Simulation summary

Compound & Space group & System & Method & Calculated band-gap energy [eV] \\
\hline
YBiTe3 & R3m & - & LDA & 0.79 \\
(110) orthorhombic PtNiSi$_2$ surface & Pmc2$_1$ & 9.0 Å thick & PBE & 0.00 \\